formula; space group; case; theory; result; measured
tetragonal Zn4O3S; I-42m; -; r2SCAN meta-GGA; ΔEf -1.40 eV atom⁻¹; -
orthorhombic Fe5Co; Cmmm; (001) surface; r2SCAN meta-GGA; specific surface energy 2.63 J m⁻²; -
Zn2PBr; I-42d; -; r2SCAN meta-GGA; ΔEf -0.57 eV atom⁻¹; -
hexagonal Ti3PbC2; P63/mmc; -; r2SCAN meta-GGA; average volume per atom 13.7 Å3/atom; -
orthorhombic Sc3NiC4; Immm; (110) surface, nonmagnetic calculation; r2SCAN meta-GGA; specific surface energy 1.85 J m⁻²; -
fayalite (Fe2SiO4); -; -; r²SCAN+U; ΔEf -2.20 eV atom⁻¹; formation enthalpy -1479.9 kJ/mol (fayalite, 298 K)
Sr2Rh; Fm-3m; -; r2SCAN meta-GGA; average volume per atom 32.2 Å3/atom; -
monoclinic Sn3Se3S; P21/m; -; r2SCAN meta-GGA; "G-modulus 7 GPa; elastic modulus (E) 19 GPa"; -